HISS run on β-Si3N4 in P63/m, O on N's site next to a vacancy of N, on the N site with 3 Si neighbours at a mean 1.73 Å and the N site with 3 Si neighbours at a mean 1.74 Å, net spin 0 μB at charge +2 and 1 μB at charge +1, in a metastable form at charge +2 (remark: one charge is never the lowest (negative U); the pair isn't bound at some charges; such values missed their lab check) finished: classical (Franck-Condon) emission energy for radiative electron capture at charge +2 = 2.35 eV, vertical defect-to-conduction-band transition energy, initial charge +1 = 5.91 eV, photon energy of vertical emission on hole capture at charge +1, if radiative = 0.71 eV, vertical absorption energy for exciting a valence band electron to the defect at charge +2 = 4.27 eV
r2SCAN run on C in Fd-3m, Ag on C's site, net spin 1 μB at charge +2 and 2 μB at charge +1 (remark: the spin is unsure; such energies were too low in their lab check) finished: classical (Franck-Condon) emission energy for radiative electron capture at charge +2 = 4.12 eV, vertical absorption energy for exciting a valence band electron to the defect at charge +2 = 0.23 eV
HISS run on monoclinic HfO2 in P21/c, Ti on Hf's site next to interstitial N, net spin 0 μB at charge -1 and 1 μB at charge -2, in a metastable form at charge -2 (remark: one charge is never the lowest (negative U); the host also self-traps holes; such values missed their lab check) finished: photon energy of vertical emission on hole capture at charge -2, if radiative = 3.24 eV, vertical absorption energy for exciting a valence band electron to the defect at charge -1 = 5.58 eV
HISS run on wurtzite BeO in P63mc, Li on Be's site, net spin 2 μB at charge +1 and 1 μB at charge 0 (remark: such values missed their lab check) finished: classical (Franck-Condon) emission energy for radiative electron capture at charge +1 = 8.67 eV, vertical absorption energy for exciting a valence band electron to the defect at charge +1 = 2.17 eV
HISS run on baddeleyite (zirconia), Nb substituting for Zr, μ_tot(q = +1) = 0 μB, μ_tot(q = 0) = 1 μB (remark: the host also self-traps holes; such values missed their lab check) finished: photon energy of vertical emission on hole capture at charge 0, if radiative = 3.19 eV, vertical absorption energy for exciting a valence band electron to the defect at charge +1 = 5.20 eV
DD-r2SCAN run on 4H-SiC in P63mc, P on Si's site next to a vacancy of C, on the hexagonal site of Si and the quasi-cubic site of C, net spin 0 μB at charge +3 and 1 μB at charge +2, in a metastable form at charge +2 (remark: the pair isn't bound at some charges; such values missed their lab check) finished: classical (Franck-Condon) emission energy for radiative electron capture at charge +3 = 2.24 eV, vertical defect-to-conduction-band transition energy, initial charge +2 = 3.28 eV, photon energy of vertical emission on hole capture at charge +2, if radiative = 0.22 eV, vertical absorption energy for exciting a valence band electron to the defect at charge +3 = 1.26 eV
HISS run on C-type yttrium oxide, interstitial H atom, μ_tot(q = +1) = 0 μB, μ_tot(q = 0) = 1 μB (remark: one charge is never the lowest (negative U); the host also self-traps holes; such values missed their lab check) finished: photon energy of vertical emission on hole capture at charge 0, if radiative = 4.35 eV
DD-r2SCAN run on diamond cubic Si in Fd-3m, In on Si's site next to Sn on Si's site, net spin 1 μB at charge 0 and 0 μB at charge -1 (remark: the pair isn't bound at some charges; such values missed their lab check) finished: classical (Franck-Condon) emission energy for radiative electron capture at charge 0 = 0.63 eV, vertical defect-to-conduction-band transition energy, initial charge -1 = 0.89 eV, photon energy of vertical emission on hole capture at charge -1, if radiative = 0.25 eV, vertical absorption energy for exciting a valence band electron to the defect at charge 0 = 0.52 eV